First-principles data

* Ti₄AlSiN₂ (112̄0) (P6̄m2), 4.4 Å thick layer: PBEsol density of states within about 0.2 eV of the Fermi energy 0.748 states/eV per atom
* CaYZn₁₀ (Pmmm), Hg_Zn (site 2 of 5), 1 of 20 replaced: MS-B86bl density of states within about 0.4 eV of the Fermi energy 0.311 states/eV per atom
* Pt₄Si (100) (P4/nmm), 5.9 Å thick layer: HSE06 (remark: doubtful) density of states within about 0.2 eV of the Fermi energy 0.569 states/eV per atom
* Pd₃CuGa₂ (010) (Ibam), 13.1 Å thick layer: HSE06 (remark: doubtful) work function φ 4.69 eV
* Co₂NiCuAl₄ (P4mm), Mn_Co (site 2 of 2), 1 of 8 replaced: r2SCAN density of states within about 0.4 eV of the Fermi energy 0.403 states/eV per atom, spin polarization near EF 0.66 %, total spin moment per cell 5.23 μB, maximum local spin moment 2.575 μB
* ScRhCu₂ (P4/mmm), V_Rh⁰, 32-site supercell, all Δμ = 0 relative to the elemental phases: PBEsol defect formation energy 2.42 eV
* dimolybdenum carbide (P3̄1m), Ti_Mo, 1 of 18 replaced: r²SCAN+SOC density of states within about 0.4 eV of the Fermi energy 0.585 states/eV per atom
* CaLaSe₂ (I4₁/amd), V_Ca⁰, 32 atoms per supercell: HSE06 density of states within about 0.4 eV of the Fermi energy 0.314 states/eV per atom